Simulation summary

Task: estimate the BEEF-vdW against the same structure relaxed again result for MoIr (space group P4/mmm) (compare: structure).
Answer: BEEF-vdW energy difference, this structure minus the lower one in its trial report 28 meV per atom